crystal; symmetry; method; result
NdBi₂; Cmce, no. 64; anisotropic Eliashberg theory in r2SCAN; anisotropic Eliashberg Tc (r2SCAN) 0.1 K
Hf₈ReOs₇; Pm3̄m, no. 221; r2SCAN; compression modulus 234 GPa
Zn₂SnSiSb₄; I4̄, no. 82; HSE06; magnetic moment per atom 0.00 μB per atom
rock-salt TlBr; Fm3̄m, no. 225; DD-r2SCANH with spin-orbit coupling; excess of the smallest direct bandgap over the fundamental bandgap at the DD-r2SCANH level 0.00 eV
α-CaSiN₂; -; r2SCAN; "D_calc 3.33 g/cm^3; E_compound − E_competing phases 17 meV/atom; E_coh 5.51 eV per atom"
Co3Cu2Al9; P63/mmc; r2SCAN; "modulus of elasticity in shear 87 GPa; elastic modulus 213 GPa"
Ca₃Mg₂Al₄Si₄P₂; P3̄m1, no. 164; Meep, on r2SCAN; "wire-grid PER at 365 nm 43.0 dB; wire-grid transmittance T at λ = 365 nm 62 %"
BaN₄; I4/mmm, no. 139; PBEsol; "modulus of elasticity in shear 12 GPa; elastic modulus 33 GPa"